Crystal  Symmetry  Case  Method  Remark  Formation energy in the 0 charge state with the Fermi level at the valence band maximum [eV]
cubic Sc2O3  Ia-3  Be on Sc's site, on the 24d site with 6 O neighbours at a mean 2.12 Å, in the growth that favours it most, with chemical potentials relative to the elements of -4.85 eV for Be and -8.01 eV for Sc  r2SCAN with HSE06 band edges + a polaron self-interaction correction  not checked against measurements  3.13